orthorhombic antimony trisulfide, electron carriers / r2SCAN+SOC / largest ratio of power factor to scattering time at 300 K: 12 ×10¹⁰ W/(m K² s) / largest ratio of power factor to scattering time at 600 K: 22 ×10¹⁰ W/(m K² s) / largest ratio of power factor to scattering time at 900 K: 30 ×10¹⁰ W/(m K² s)
Dy3CuSiS7 [P63] / r2SCAN / vibrational free energy F_vib at T = 50 K: 41 meV/atom / vibrational free energy F_vib at T = 100 K: 38 meV/atom / vibrational free energy F_vib at T = 200 K: 22 meV/atom / vibrational free energy F_vib at T = 298 K: -4 meV/atom / vibrational free energy F_vib at T = 600 K: -124 meV/atom / vibrational free energy F_vib at T = 1000 K: -342 meV/atom
monoclinic FeCl₂ (ferrous chloride) [No. 12] / r2SCAN+U+rVV10 / nearest-neighbour bond length d(Fe–Cl): 2.48 Å
orthorhombic Cs1 Cu1 O1 [No. 63] / r2SCAN+SOC (remark: The undoped crystal's own electrons and holes change the coefficient by 10 μV/K or more up to 10¹⁸ per cm³ at 900 K, and the second set's often at heavier doping and lower temperature too. Those values hang on the gap, and on giving electrons and holes the same relaxation time. r2SCAN usually makes a gap too narrow. HSE06 gives these bands a gap of 2.20 eV) / intrinsic Seebeck coefficient at 600 K: -117 μV/K / intrinsic Seebeck coefficient at 900 K: -86 μV/K